First-principles data

- VO (Pmmn): r2SCAN density ρ 5.72 g cm⁻³, energy above the convex hull of competing phases 16 meV atom⁻¹, atomisation energy per atom 5.98 eV per atom [lab value: VO (Fm-3m): density = 5.76 g/cm³ (288 to 298 K); VO (cubic, Fm-3m): cohesive energy = 6.1555 eV per atom (0 K)]
- WS2 (P31m): PBE density ρ 6.31 g cm⁻³, energy above the convex hull of competing phases 111 meV atom⁻¹, atomisation energy per atom 5.56 eV per atom [lab value: WS2 (P63/mmc): cohesive energy = 5.78 eV per atom; WS2 (hexagonal, P63/mmc): density = 7.5 g/cm³ (298 K)]
- RhSbTe3 (Pnma): PBE density ρ 7.08 g cm⁻³, energy above the convex hull of competing phases 50 meV atom⁻¹, atomisation energy per atom 3.39 eV per atom
- RbLi2Br3 (Cc): r2SCAN+rVV10 density ρ 3.23 g cm⁻³, energy above the convex hull of competing phases 54 meV atom⁻¹, atomisation energy per atom 3.19 eV per atom
- Dy2Pd2Pb (P4/mbm): PBE density ρ 10.88 g cm⁻³, energy above the convex hull of competing phases -40 meV atom⁻¹, density of states at the Fermi energy 0.57 per eV per atom
- MoN (R-3m): r2SCAN density ρ 9.11 g cm⁻³, atomisation energy per atom 5.62 eV per atom, density of states at the Fermi energy 0.52 per eV per atom [lab value: MoN (hexagonal): density = 9.18 g/cm³ (theoretical (full) density)]
- Mg2In2Se5 (C2): r2SCAN+rVV10 density ρ 4.46 g cm⁻³, energy above the convex hull of competing phases 32 meV atom⁻¹, atomisation energy per atom 3.49 eV per atom
- Cs2CaYBr6 (P-6m2): r2SCAN+rVV10 density ρ 4.10 g cm⁻³, energy above the convex hull of competing phases 43 meV atom⁻¹, atomisation energy per atom 3.80 eV per atom
- B4O5S (P21/m): r2SCAN+rVV10 density ρ 2.14 g cm⁻³, energy above the convex hull of competing phases 97 meV atom⁻¹, atomisation energy per atom 6.39 eV per atom
- 3R-MoSeS (R3m): r2SCAN+D4 density ρ 5.93 g cm⁻³, energy above the convex hull of competing phases 3 meV atom⁻¹
- La4Cd2As5 (P-3m1): r2SCAN density ρ 6.31 g cm⁻³, energy above the convex hull of competing phases 15 meV atom⁻¹, atomisation energy per atom 4.30 eV per atom, density of states at the Fermi energy 0.26 per eV per atom
- WTe2 (C2/m): r2SCAN+rVV10 density ρ 9.21 g cm⁻³, energy above the convex hull of competing phases -70 meV atom⁻¹, atomisation energy per atom 4.58 eV per atom, density of states at the Fermi energy 0.15 per eV per atom [lab value: WTe2 (orthorhombic, Pmn21): density = 9.43 g/cm³ (298 K)]
- CoRuP (P4/nmm): r2SCAN+rVV10 density ρ 9.00 g cm⁻³, energy above the convex hull of competing phases 38 meV atom⁻¹, atomisation energy per atom 5.55 eV per atom, density of states at the Fermi energy 0.30 per eV per atom
- ZrRe2Si2 (I4/mmm): PBE density ρ 10.58 g cm⁻³, energy above the convex hull of competing phases 243 meV atom⁻¹, atomisation energy per atom 6.55 eV per atom, density of states at the Fermi energy 0.66 per eV per atom
- elpasolite Cs2NaBiF6: r2SCAN+rVV10 density ρ 5.43 g cm⁻³, energy above the convex hull of competing phases -37 meV atom⁻¹, atomisation energy per atom 3.97 eV per atom
- Mn2HfIn (Fm-3m): r2SCAN density ρ 9.59 g cm⁻³, energy above the convex hull of competing phases 96 meV atom⁻¹, atomisation energy per atom 3.88 eV per atom, density of states at the Fermi energy 0.81 per eV per atom